Simulation summary

With HSE06, we obtain for YAgIn5 (#123) an energy of formation of -0.28 eV/atom.
With rev-vdW-DF2, we obtain for the point defect Ir_Y[0] in Y2Ir3Ga (#166) (48-atom cell) a density of states within about 0.4 eV of the Fermi level of 0.677 states/eV per atom.
With rVV10, we obtain for the point defect N_i[0] in Ir3B2 (#43) (30-atom cell) a density of states within about 0.4 eV of the Fermi level of 0.497 states/eV per atom.
Calculations on the point defect V_Cr[0] (site 1 of 3) in Cr3HfTi2N6 (#156) (48-atom cell, from the pure elements) with SevenNet-l3i5 (machine-learned potential) yield a defect formation energy of 0.24 eV.
Calculations on Ge substituting for C (site 2 of 2) in Hf4Ti2Al3C3 (C2/c) (1 in 6) with r²SCAN+SOC (remark: doubtful: it includes the strain energy of another functional's geometry) yield a substitution energy of 3.53 eV.
With PBEsol, we obtain for the (010) surface plane of LaO2 (#12) (10.2 Å film) a calculated band gap of 2.52 eV.
Calculations on the (100) surface plane of VHfTaC3 (#107) (9.4 Å film) with r2SCAN yield a surface energy of 3.18 J/m2.
With MACE-MPA-0 (machine-learned potential), we obtain for Y substituting for In in AuIn2 (Fm-3m) (1 in 16) a substitution energy of -0.98 eV.